* tetragonal LaRhBN(001) (#129), slab thickness = 22.4 Å: PBEsol mean density of states in a window of roughly ±0.2 eV centred on E_F 0.245 states/eV per atom
* hexagonal NbAu2 (#191), point defect In_Au, 1 out of 18: HSE06 (remark: doubtful) substitution energy E_sub 0.5 eV
* tetragonal VFeGa(110) (#107), slab thickness = 18.1 Å: PBEsol vacuum work function 4.7 eV
* trigonal H2CoO2 (#164), two-dimensional (2D) nanosheet, 3-layer-thick film: PBEsol+DMFT highest long-lived on-site d-electron moment in the paramagnetic (PM) phase 2.875 Bohr magnetons, largest equal-time local magnetic moment of any d shell 2.896 Bohr magnetons
* Mg2MnCl6, two-dimensional (2D) nanosheet: TASK ionization potential (IP) 7.3 eV
* La6Sb2AsTe3 (P-1), neutral Te-on-Sb antisite, 36-atom cell, from the pure elements: PET-OMat-S (machine-learned potential) ΔE_f -0.5 eV
* tetragonal ZrRhCuSi2(100) (#119), slab thickness = 7.5 Å: r²SCAN mean density of states in a window of roughly ±0.2 eV centred on E_F 0.653 states/eV per atom
* trigonal Ta3MoSi2C6 (#156), point defect V_C⁰ (site 2 of 6), 48 atoms per supercell, pure elements as reference: HSE06 (remark: doubtful: it includes the strain energy of another functional's geometry) ΔE_f 1.0 eV
* tetragonal La2Ag3Zn4In (#115): r²SCAN+D4+SOC mean density of states in a window of roughly ±0.4 eV centred on E_F 0.648 states/eV per atom
* Ca2Ni2Ga3 (C2/m): GAM atomic volume 19 Å³/atom
* L21 TiFe2Ga: r²SCAN (remark: doubtful) mean density of states in a window of roughly ±0.4 eV centred on E_F 0.972 states/eV per atom, spin polarisation near the Fermi level -42.56 %
* monoclinic Cu2HgGeSSe3 (#8), point defect Zn_Cu, 1 out of 8: HSE06 (remark: doubtful: it includes the strain energy of another functional's geometry) substitution energy E_sub 0.2 eV